Compound & Symmetry & Method & Bulk modulus [GPa] \\
\hline
HfCd & No. 129 & PET-OMAD-S (machine-learned potential) & 83 \\
SrCaNCl & No. 166 & DFT (LDA) & 67 \\
Zn2GaPN4 & I-4 & PET-MAD-S 1.6 (machine-learned potential) & 189 \\
Zr3Pt2LiZn3 & P-62m & DFT-PBEsol & 125 \\